* (10-10)-oriented Al3Ga2PtSc3 surface (#189), 11.5 Å thick: v2-sregTM WF 3.76 eV
* (101)-oriented Fe4NbHf5 surface (#123), 12.2 Å thick: N12 WF 3.60 eV